Calculated properties

| Compound | Space group | Case | Theory | Remark | Result |
|---|---|---|---|---|---|
| InCdRbCl6 | P312 | - | r2SCAN | - | formation energy -1.6 eV atom⁻¹ |
| Au2MoTa | Cmmm | - | PBEsol+DMFT | - | largest long-lived d-shell local moment in the paramagnetic state 0.206 Bohr magnetons; maximum instantaneous local moment of a d shell 1.773 Bohr magnetons; quasiparticle mass renormalization 1.094 |
| AuHfCl6 | P-1 | - | r2SCAN+D3(BJ) | - | density of states within about 0.2 eV of the Fermi energy 0.584 states/eV per atom |
| Mo2LaSi2C | P4/mmm | +2.4% strain along [110], no Poisson relaxation | HSE06 | without LO-TO splitting | highest phonon wavenumber at q = 0 (without LO–TO splitting) 493 cm⁻¹ |
| CsCl-type GaCo | - | [001]–[110] shear strain: +2.25% | r2SCAN | - | ⟨d_NN⟩ 2.437 angstrom; d_min(Co–first shell) 2.437 angstrom; largest Co–ligand distance in the first coordination shell 2.489 angstrom |
| TaBa2RbO5 | Immm | - | TASK | doubtful | conduction-band effective mass 1.78 m0 |
| Ga2Al4P3Sb3 | P3m1 | - | PBEsol | - | min. optical phonon freq. at Γ (imag. as negative) 33.79 cm⁻¹; directionally averaged lattice thermal conductivity κ_L at 300 K 13.98 W/(m K); κ_L perpendicular to c at 300 K 17.05 W/(m K); orientation-averaged phonon thermal conductivity at 300 K for isotopically pure material 14.16 W/(m K) |
| GaAl3In4O12 | P-1 | - | HSE06 | - | calculated energy band gap 4.1 eV |